Crystal & Symmetry & System & Theory & Remark & Result \\
\hline
Si3Ti5 & P6_3/mcm & Cl interstitial migration, along the [001] axis of most rapid transport, exposed to HCl and H2 at 1 bar each, treated as a dilute solid solution with no compound precipitation & RPBE + harmonic transition-state theory on rescaled r2SCAN geometries and vibrations & not checked against measurements; one saddle of the network is mostly a move of host atoms, with an assumed prefactor & log₁₀[Φ/(atoms m⁻¹ s⁻¹)] at 100 °C -17.5; log₁₀[Φ/(atoms m⁻¹ s⁻¹)] at 400 °C -2.5; log₁₀[Φ/(atoms m⁻¹ s⁻¹)] at 800 °C 4.6 \\
Ta4N5 & I4/m & H migration by the interstitial mechanism, no tunneling, in the fastest direction, nearly isotropic, under 1 bar of H2, as if the solution stayed dilute and no compound formed & PBEsol + harmonic transition-state theory on rescaled r2SCAN geometries and vibrations & not checked against measurements & log₁₀[Φ/(atoms m⁻¹ s⁻¹)] at 100 °C -22.7; log₁₀[Φ/(atoms m⁻¹ s⁻¹)] at 400 °C -3.8; log₁₀[Φ/(atoms m⁻¹ s⁻¹)] at 800 °C 4.9 \\
CW & P-6m2 & P interstitial migration, P replacing C at rest, the C atom expelled, fastest in-plane direction of (001), 1 bar PH3 + 1 bar H2, ideal dilute solution, no compound phase & r2SCAN+rVV10 + harmonic transition-state theory on rescaled r2SCAN geometries and vibrations & not checked against measurements; the small cell strains the interstitial, raising its energy; the small cell strains the saddle, raising its energy; the barrier within one plane is at rougher settings; one saddle of the network is mostly a move of host atoms, with an assumed prefactor; one hop wasn't confirmed by a DFT saddle, so a barrier may be higher & log₁₀[Φ/(atoms m⁻¹ s⁻¹)] at 100 °C -86.3; log₁₀[Φ/(atoms m⁻¹ s⁻¹)] at 400 °C -37.8; log₁₀[Φ/(atoms m⁻¹ s⁻¹)] at 800 °C -15.1 \\
V2N & P-31m & F migration by the interstitial mechanism, in the fastest direction, within the (001) plane, under 1 bar of F2, as if the solution stayed dilute and no compound formed & r2SCAN + harmonic transition-state theory & not checked against measurements; reaching this path from the most stable site may cost more; beyond the dilute limit, so only a formal value & log₁₀[Φ/(atoms m⁻¹ s⁻¹)] at 100 °C 16.7; log₁₀[Φ/(atoms m⁻¹ s⁻¹)] at 400 °C 17.0; log₁₀[Φ/(atoms m⁻¹ s⁻¹)] at 800 °C 17.2 \\
NbSi2 & P6_222 & B interstitial migration, highest-D direction, (001) in-plane, exposed to B2H6 and H2 each at 1 bar, Henrian behavior and no compound precipitation assumed & RPBE + harmonic transition-state theory on rescaled r2SCAN geometries and vibrations & not checked against measurements; beyond the dilute limit, so only a formal value & log₁₀[Φ/(atoms m⁻¹ s⁻¹)] at 800 °C 13.9 \\
CHf & Fm-3m & F interstitial migration, ground state F on a C site with the C atom pushed out, 1 bar each of HF and H2, dilute limit, no compound formation & r2SCAN + harmonic transition-state theory & not checked against measurements; reaching this path from the most stable site may cost more & log₁₀[Φ/(atoms m⁻¹ s⁻¹)] at 100 °C -58.8; log₁₀[Φ/(atoms m⁻¹ s⁻¹)] at 400 °C -24.6; log₁₀[Φ/(atoms m⁻¹ s⁻¹)] at 800 °C -8.7 \\
IrO2 & P4_2/mnm & N interstitial migration, ground state N on an O site with the O atom pushed out, 1 bar each of NH3 and H2, dilute limit, no compound formation & PBEsol + harmonic transition-state theory on rescaled r2SCAN geometries and vibrations & not checked against measurements & log₁₀[Φ/(atoms m⁻¹ s⁻¹)] at 100 °C -69.4; log₁₀[Φ/(atoms m⁻¹ s⁻¹)] at 400 °C -27.7; log₁₀[Φ/(atoms m⁻¹ s⁻¹)] at 800 °C -8.2 \\
IrSi & Pnma & S interstitial migration, via kick-out of Si by S, along the fastest direction [001], p(H2S) = p(H2) = 1 bar, assuming a dilute solution and no compound formation & r2SCAN + harmonic transition-state theory & not checked against measurements; one saddle of the network is mostly a move of host atoms, with an assumed prefactor & log₁₀[Φ/(atoms m⁻¹ s⁻¹)] at 100 °C -47.1; log₁₀[Φ/(atoms m⁻¹ s⁻¹)] at 400 °C -17.3; log₁₀[Φ/(atoms m⁻¹ s⁻¹)] at 800 °C -3.4 \\
Al3Ni2 & P-3m1 & P interstitial migration, ground state P_Al with the Al atom pushed out, fast direction lying in (001), p(P2) = 1 bar, infinite dilution, compound formation suppressed & RPBE + harmonic transition-state theory on rescaled r2SCAN geometries and vibrations & not checked against measurements; one saddle of the network is mostly a move of host atoms, with an assumed prefactor & log₁₀[Φ/(atoms m⁻¹ s⁻¹)] at 100 °C 4.7; log₁₀[Φ/(atoms m⁻¹ s⁻¹)] at 400 °C 10.6; log₁₀[Φ/(atoms m⁻¹ s⁻¹)] at 800 °C 13.4 \\
Ti & P6_3/mmc & He interstitial migration, along the fastest direction [001], He pressure of 1 bar, assuming a dilute solution and no compound formation & r2SCAN + harmonic transition-state theory & not checked against measurements & log₁₀[Φ/(atoms m⁻¹ s⁻¹)] at 100 °C -26.5; log₁₀[Φ/(atoms m⁻¹ s⁻¹)] at 400 °C -7.0; log₁₀[Φ/(atoms m⁻¹ s⁻¹)] at 800 °C 2.2 \\
NTi2 & P4_2/mnm & Br interstitial migration, along the fastest direction [001], p(Br2) = 1 bar, assuming a dilute solution and no compound formation & PBEsol + harmonic transition-state theory on rescaled r2SCAN geometries and vibrations & not checked against measurements; the small cell strains the saddle, raising its energy; one saddle of the network is mostly a move of host atoms, with an assumed prefactor; rough, as the barrier is comparable to kT & log₁₀[Φ/(atoms m⁻¹ s⁻¹)] at 100 °C -32.7; log₁₀[Φ/(atoms m⁻¹ s⁻¹)] at 400 °C -10.7; log₁₀[Φ/(atoms m⁻¹ s⁻¹)] at 800 °C -0.4 \\
Mo3Si & Pm-3n & P interstitial migration, PH3/H2 atmosphere at 1 bar per gas, treated as a dilute solid solution with no compound precipitation & RPBE + harmonic transition-state theory on rescaled r2SCAN geometries and vibrations & not checked against measurements & log₁₀[Φ/(atoms m⁻¹ s⁻¹)] at 100 °C -47.4; log₁₀[Φ/(atoms m⁻¹ s⁻¹)] at 400 °C -16.1; log₁₀[Φ/(atoms m⁻¹ s⁻¹)] at 800 °C -1.5 \\
Co & P6_3/mmc & He interstitial migration, ferromagnetic, in the fastest direction, along [001], under 1 bar of He, as if the solution stayed dilute and no compound formed & PBEsol + harmonic transition-state theory on rescaled RPBE geometries and vibrations & not checked against measurements; rough, as the barrier is comparable to kT & log₁₀[Φ/(atoms m⁻¹ s⁻¹)] at 100 °C -47.3; log₁₀[Φ/(atoms m⁻¹ s⁻¹)] at 400 °C -19.0; log₁₀[Φ/(atoms m⁻¹ s⁻¹)] at 800 °C -5.8 \\
VSi2 & P6222 & B migration by the interstitial mechanism, in the fastest direction, along [001], under 1 bar each of B2H6 and H2, as if the solution stayed dilute and no compound formed & PBEsol + harmonic transition-state theory on rescaled r2SCAN geometries and vibrations & not checked against measurements; reaching this path from the most stable site may cost more; beyond the dilute limit, so only a formal value & log₁₀[Φ/(atoms m⁻¹ s⁻¹)] at 800 °C 11.4 \\
NZr & Fm-3m & O interstitial migration, O2 pressure of 1 bar, dilute limit assumed, compound phases excluded & PBEsol + harmonic transition-state theory on rescaled r2SCAN geometries and vibrations & not checked against measurements & log₁₀[Φ/(atoms m⁻¹ s⁻¹)] at 400 °C 2.5; log₁₀[Φ/(atoms m⁻¹ s⁻¹)] at 800 °C 8.4 \\
AlN2Ti & I4_1/amd & P interstitial migration, P replacing N at rest, the N atom expelled, fastest in-plane direction of (001), 1 bar PH3 + 1 bar H2, ideal dilute solution, no compound phase & PBEsol + harmonic transition-state theory on rescaled r2SCAN geometries and vibrations & not checked against measurements; the small cell strains the interstitial, raising its energy; the small cell strains the saddle, raising its energy; one saddle of the network is mostly a move of host atoms, with an assumed prefactor & log₁₀[Φ/(atoms m⁻¹ s⁻¹)] at 100 °C -100.5; log₁₀[Φ/(atoms m⁻¹ s⁻¹)] at 400 °C -45.6; log₁₀[Φ/(atoms m⁻¹ s⁻¹)] at 800 °C -20.1 \\
TiN & Fm-3m & C migration by the interstitial mechanism, at rest C takes a site of N and pushes that atom out, under 1 bar each of CH4 and H2, as if the solution stayed dilute and no compound formed & PBEsol + harmonic transition-state theory on rescaled r2SCAN geometries and vibrations & not checked against measurements; a lower path may have been missed & log₁₀[Φ/(atoms m⁻¹ s⁻¹)] at 100 °C -82.5; log₁₀[Φ/(atoms m⁻¹ s⁻¹)] at 400 °C -33.3; log₁₀[Φ/(atoms m⁻¹ s⁻¹)] at 800 °C -10.3 \\
Ni3Al & Pm-3m & P migration by the interstitial mechanism, on the way P takes a site of Ni and pushes that atom out, under 1 bar each of PH3 and H2, as if the solution stayed dilute and no compound formed & r2SCAN + harmonic transition-state theory & not checked against measurements; run without spin, though r2SCAN would give the crystal moments; beyond the dilute limit, so only a formal value & log₁₀[Φ/(atoms m⁻¹ s⁻¹)] at 800 °C 13.4 \\
Zr & P6_3/mmc & F interstitial migration, fastest diffusion direction, nearly isotropic, p(F2) = 1 bar, assuming a dilute solution and no compound formation & r2SCAN+rVV10 + harmonic transition-state theory on rescaled r2SCAN geometries and vibrations & not checked against measurements; beyond the dilute limit, so only a formal value & log₁₀[Φ/(atoms m⁻¹ s⁻¹)] at 100 °C 57.9; log₁₀[Φ/(atoms m⁻¹ s⁻¹)] at 400 °C 40.2; log₁₀[Φ/(atoms m⁻¹ s⁻¹)] at 800 °C 32.1 \\
Al2Pt & Fm-3m & Br interstitial migration, ground state Br on a Pt site with the Pt atom pushed out, 1 bar Br2, dilute limit, no compound formation & r2SCAN+rVV10 + harmonic transition-state theory on rescaled r2SCAN geometries and vibrations & not checked against measurements; the lowest interstitial has a host atom off its site, which may take a high barrier to reach; in the undisturbed crystal it would dissolve less, bind to vacancies much more strongly and perhaps move faster; one saddle of the network is mostly a move of host atoms, with an assumed prefactor; reaching this path from the most stable site may cost more & log₁₀[Φ/(atoms m⁻¹ s⁻¹)] at 100 °C -31.3; log₁₀[Φ/(atoms m⁻¹ s⁻¹)] at 400 °C -9.1; log₁₀[Φ/(atoms m⁻¹ s⁻¹)] at 800 °C 1.2 \\
Si2Ta & P6_222 & O interstitial migration, highest-D direction, (001) in-plane, exposed to H2O and H2 each at 1 bar, Henrian behavior and no compound precipitation assumed & r2SCAN + harmonic transition-state theory & not checked against measurements; reaching this path from the most stable site may cost more & log₁₀[Φ/(atoms m⁻¹ s⁻¹)] at 100 °C -16.5; log₁₀[Φ/(atoms m⁻¹ s⁻¹)] at 400 °C -0.2; log₁₀[Φ/(atoms m⁻¹ s⁻¹)] at 800 °C 7.4 \\
MoSi2 & I4/mmm & P migration by the interstitial mechanism, on the way P takes a site of Si and pushes that atom out, in the fastest direction, along [001], under 1 bar of P2, as if the solution stayed dilute and no compound formed & r2SCAN + harmonic transition-state theory & not checked against measurements & log₁₀[Φ/(atoms m⁻¹ s⁻¹)] at 100 °C -63.7; log₁₀[Φ/(atoms m⁻¹ s⁻¹)] at 400 °C -27.2; log₁₀[Φ/(atoms m⁻¹ s⁻¹)] at 800 °C -10.1 \\
NNb2 & P-31m & Cl interstitial migration, Cl replacing N at rest, the N atom expelled, fastest in-plane direction of (001), 1 bar HCl + 1 bar H2, ideal dilute solution, no compound phase & RPBE + harmonic transition-state theory on rescaled r2SCAN geometries and vibrations & not checked against measurements; the lowest interstitial has a host atom off its site, which may take a high barrier to reach; in the undisturbed crystal it would dissolve less, bind to vacancies more strongly and perhaps move faster; the small cell strains the saddle, raising its energy; reaching this path from the most stable site may cost more & log₁₀[Φ/(atoms m⁻¹ s⁻¹)] at 100 °C -66.0; log₁₀[Φ/(atoms m⁻¹ s⁻¹)] at 400 °C -29.3; log₁₀[Φ/(atoms m⁻¹ s⁻¹)] at 800 °C -12.2 \\
Ni2Si & Pnma & B interstitial migration, along the [010] axis of most rapid transport, exposed to B2H6 and H2 at 1 bar each, treated as a dilute solid solution with no compound precipitation & RPBE + harmonic transition-state theory on rescaled r2SCAN geometries and vibrations & not checked against measurements; reaching this path from the most stable site may cost more & log₁₀[Φ/(atoms m⁻¹ s⁻¹)] at 100 °C -4.0; log₁₀[Φ/(atoms m⁻¹ s⁻¹)] at 400 °C 9.9; log₁₀[Φ/(atoms m⁻¹ s⁻¹)] at 800 °C 16.5 \\
CTi & Fm-3m & N interstitial migration, ground state N on a C site with the C atom pushed out, 1 bar N2, dilute limit, no compound formation & PBEsol + harmonic transition-state theory on rescaled r2SCAN geometries and vibrations & not checked against measurements; the lowest interstitial has a host atom off its site, which may take a high barrier to reach; in the undisturbed crystal it would dissolve less, bind to vacancies much more strongly and perhaps move faster & log₁₀[Φ/(atoms m⁻¹ s⁻¹)] at 100 °C -32.5; log₁₀[Φ/(atoms m⁻¹ s⁻¹)] at 400 °C -10.0; log₁₀[Φ/(atoms m⁻¹ s⁻¹)] at 800 °C 0.5 \\